DFT results

crystal  symmetry  theory  remark  energy relative to the composition-weighted average of AuAl2 and PtAl2 in their Fm-3m forms [meV/atom]
PtAuAl4  P4/mmm  DFT-HSE06  doubtful: the cell and its end members may not have kept one structure  0.746